DFT results

HfO4Sn (Cmmm, orthorhombic) was studied in hybrid DFT (HSE06), where its bulk modulus equals 221 GPa.